crystal; symmetry; case; theory; bulk modulus [GPa]
SnCdK2; P6_3/mmc, hexagonal; -; r2SCAN; 15
BaTe2O7; C2/c, monoclinic; -; r2SCAN; 98
VTiKO5; Pmn2_1, orthorhombic; -; r2SCAN+rVV10; 41
In5IrLu; I4mm, tetragonal; NSP calculation; r2SCAN; 77
Au2PtLa3As3; P-6m2, hexagonal; -; r2SCAN; 92
InNi4Zr; F-43m, cubic; -; r2SCAN; 180
Heusler ScNi2Sn; Fm-3m; -; r2SCAN; 142
Mg3B2; P6_3/mmc, hexagonal; -; r2SCAN; 79
elpasolite RhNaK2F6; -; -; PBE; 41
HgK4As2; R-3m, rhombohedral; -; r2SCAN+rVV10; 18
Nb3B4; Immm; -; r2SCAN; 284
CdMg2Sb2; Cm, monoclinic; -; r2SCAN+rVV10; 33